First-principles data

At the r2SCAN+rVV10 level, Zr<sub>2</sub>PI<sub>2</sub> [P-3m1, #164] shows a field gradient Vzz (I) of 7.76 ×10²¹ V/m², a field gradient's asymmetry (I) of 0.00, a quadrupole coupling size (I) of 129 MHz and a highest NQR line (I) of 38.7 MHz. At the r2SCAN+rVV10 level, C<sub>12</sub>H<sub>12</sub>Cl<sub>2</sub>N<sub>2</sub>Zn [P2<sub>1</sub>/m, #11] shows a nearest neighbours (H–C) of 1.08 Å, a nearest neighbours (N–C) of 1.34 Å, a nearest neighbours (N–Zn) of 2.04 Å and a nearest neighbours (Zn–Cl) of 2.20 Å. At the r2SCAN+rVV10 level, Ba<sub>2</sub>CdAs<sub>2</sub> [Cmc2<sub>1</sub>, #36] shows a bulk over shear modulus of 1.74, a longitudinal sound speed of 3.58 km/s, a transverse sound speed of 2.04 km/s, a mean sound speed of 2.27 km/s, a Debye temperature of 212 K and a minimum lattice thermal conductivity of 0.42 W/(m K). At the r2SCAN level, GdBiCu<sub>2</sub>O<sub>2</sub>Se<sub>2</sub> [P4mm, #99] shows a formation energy of -1.44 eV/atom. At the HSE06 level, Ba<sub>2</sub>VF<sub>6</sub> [P2<sub>1</sub>/c, #14] shows a calculated band gap of 3.89 eV. According to r2SCAN, LaPtIn [P-62m, #189] has a resistivity times mean free path along worst axis of 24.5 ×10⁻¹⁶ Ω m². According to r2SCAN, KSr<sub>3</sub>PtO<sub>6</sub> [R-3c, #167] has a magnetisation of 0.071 T and a spin polarisation at Fermi level of -96 %. According to r2SCAN, Sc<sub>3</sub>Co<sub>2</sub>NiSn<sub>3</sub> [P-62m, #189] has a permittivity at 633 nm (ε1) of 11 and a permittivity at 633 nm (ε2) of 26. At the r2SCAN level, LaInSn<sub>2</sub> [P4/mmm, #123] shows an interband ε2 (0.5 eV) of 97, an interband ε2 (0.75 eV) of 77, an interband ε2 (1 eV) of 49, an interband ε2 (1.25 eV) of 38, an interband ε2 (1.5 eV) of 30 and an interband ε2 (2 eV) of 16. According to r2SCAN, Th<sub>4</sub>AmO<sub>10</sub> [I4/mmm, #139] has an absorption of a small sphere in water (400 to 700 nm) of 1.5 μm²/μm³ and an absorption of a small sphere in water (700 to 1350 nm) of 1.4 μm²/μm³. According to r2SCAN, NiCuGaAl [F-43m, #216] has a mean Bader charge (Ni) of -1.13 e, a mean Bader charge (Cu) of -0.69 e, a mean Bader charge (Ga) of 0.09 e and a mean Bader charge (Al) of 1.73 e. At the r2SCAN level, AgZnAl14 [Amm2] shows an interband ε2 (3 eV) of 6.9 and an interband ε2 (5 eV) of 1.5. According to r2SCAN+rVV10 shifted to the HSE06 gap, C<sub>34</sub>H<sub>42</sub>Si<sub>4</sub> [P-1, #2] has a calculated onset above band gap of 0.10 eV, an onset of direct absorption at 10 per μm of 2.31 eV, a direct absorption at 589 nm of 5.8 per μm and an efficiency of an ideal solar cell 0.5 μm thick by direct absorption of 18.9 %. According to r2SCAN, SrIn [Cmcm, #63] has a bulk modulus of 29 GPa. At the HSE06 level, SrAgW<sub>2</sub>O<sub>8</sub> [P-1, #2] shows a calculated least direct gap of 1.89 eV and a calculated band gap with spin-orbit coupling of 1.64 eV. According to HSE06, InVO<sub>4</sub> [I4<sub>1</sub>/amd, #141] has a calculated band gap of 4.16 eV.